Computed values

DFT-r2SCAN predicts that ordered AlP₀.₂Sb₀.₈ [Imm2] has an effective mass of electrons of 0.41 m₀.

r²SCAN+D4 predicts that Rb2MgH4 [I4/mmm] has a calculated energy gap of 3.83 eV.